Calculated properties

formula & space group & measured & method & calculated band gap [eV] \\
\hline
Li2Ga3SbO8 & P4332 & - & DD-r2SCANH with spin-orbit coupling & 6.55 \\
triclinic PoSe47Si24 & P1, #1 & - & HSE & 2.17 \\
hexagonal CLu2Tl & P63/mmc, #194 & - & r²SCAN & 0.00 \\
InAlN2 & Pna21 & Al0.5In0.5N (alloy, wurtzite, P63mc): optical gap = 2.56 eV (film, sputtered on sapphire, degenerate n-type 10^20-10^21 cm-3, Burstein-Moss shifted) & G0W0 with spin-orbit coupling & 3.07 \\
tetragonal Ce4GeTe3 & I4/mmm, #139 & - & r2SCAN+rVV10 & 0.00 \\
wolframite-type FeVO4 & P2/c & FeVO4 (phase I, P-1): band gap = 2.1 eV & HSE & 2.93 \\
tetragonal Ni4Pt4V & I4/mmm, #139 & - & r²SCAN & 0.00 \\
rhombohedral Ba2O6SrU & R-3, #148 & - & DD-RSH-CAM with spin-orbit coupling & 5.74 \\
Nb5Ga4 & P63/mcm & - & LDA & 0.00 \\
orthorhombic IrNi2 & Immm, #71 & - & r2SCAN+rVV10 & 0.00 \\
orthorhombic O10Sr4Zr3 & Pbca, #61 & - & HSE & 5.30 \\
monoclinic FeSbTe & P21/c, #14 & - & HSE & 0.00 \\